an extra Ni atom in phosphosilicate glass with one P to eight Si, charge 0, mean over cells / r2SCAN (remark: the glass is a bond-switching model) / q_Bader(Ni) at the starting point of migration: 0.72 e / total spin magnetic moment at the initial NEB endpoint: 0.7 Bohr magnetons / distance from Ni to its nearest atom at the start of migration: 1.84 Å / initial-state strain energy of the glass matrix for migration: 4.91 eV
substitutional V on the Ti site in amorphous Ti47N33O20, mean across local environments, one per site / r2SCAN (remark: a learned potential made the glass) / q_Bader(V): 1.42 e / V Bader volume: 9.3 Å^3 / magnetic moment on V: 0.9 Bohr magnetons / shortest V–X distance (X = any atom): 1.99 Å
amorphous In-Ga-Zn oxide (In:Ga:Zn = 1:4:1), Ga atom (bonded to 5 O; 3.41 Å from the defect) at an O vacancy (charge 0; the missing O was bonded to 1 In and 2 Ga; nearest metals Ga at 1.8 Å, In at 1.8 Å, Ga at 2.6 Å, Ga at 3.3 Å and Ga at 3.3 Å) / r2SCAN (remark: not checked against measurements; a learned potential made the glass; with the core hole its sign may differ) / initial-state Ga 1s core-level binding energy shift relative to the Ga average in the defect-free film: -0.22 eV / Ga 1s BE shift (initial state only, same atom, defective minus pristine): 0.14 eV
bare Mo(110), band of the antisymmetric deformation of CH3 bonded to three Mo (the higher in wavenumber of 2 such; one mode per cell) at the reacting site after the step AlMe2(OiPr) → AlMe(OiPr)* + Me*, 1.1 nm² cell / rev-vdW-DF2 (remark: not checked against measurements; the product may have lower forms) / infrared intensity per cell for polarization perpendicular to the surface: 0.0 km/mol
amorphous In-Ga oxide (In:Ga = 1:2), Ga atom (bonded to 4 O; 3.13 Å from the defect) at an O vacancy holding two H (charge +2; as one H on metal and a hydroxyl; the missing O was bonded to 3 Ga; nearest metals Ga at 1.8 Å, Ga at 2.3 Å, Ga at 2.7 Å, Ga at 3.0 Å and Ga at 3.0 Å) / r2SCAN (remark: such values missed their lab check; a learned potential made the glass) / quadrupole interaction constant C_Q of the ⁷¹Ga nucleus: -14.8 MHz / electric-field-gradient (EFG) asymmetry η: 0.79
Ru (space group P63/mmc), randomly placed Ge atoms on Ru sites, 12.0 per 100 lattice sites / LDA on PBEsol geometries / electronic density of states at the Fermi energy, N(EF): 0.85 states/(eV atom)
thermal ALD of NiAl on Al-terminated NiAl(100) using Ni(allyl)Cp followed by Al(C2H5)3, doses: 10 Pa for 2 s then 100 Pa for 10 s, with 5 s purges / a mean-field microkinetic model on rev-vdW-DF2 (worse than guessing on published processes) (remark: this model missed its lab check; growth from the precursor alone may be false; the precursor already loosens a ligand as it lands; the model has no sink for the precursor's carbon, so any that stays limits growth; by-products leave only because the model's crowding weakens their binding; growth, with solid C favoured; the co-reactant alone keeps depositing its own metal; the cycles swing, perhaps falsely, and their mean is taken) / net per-cycle Al growth at 200 °C: 0.32 atoms/nm² / net per-cycle Ni growth at 200 °C: 0.39 atoms/nm²
adsorbed AlCl3 on the Al-terminated (001) surface of θ-CuAl2 with a hexafluoroacetylacetonate (hfac) precoverage of 2.2 per nm², 1.83 nm² cell, hfac: hexafluoroacetylacetonate / RPBE//rev-vdW-DF2 (remark: the same calculation in rev-vdW-DF2 missed its lab check on clean surfaces; the layer rearranges into a lower form than its reference; the search may have missed a lower arrangement of the layer; the clean surface's cell may differ in width) / ΔΔE_ads vs. clean surface (positive = weaker binding): 1.49 eV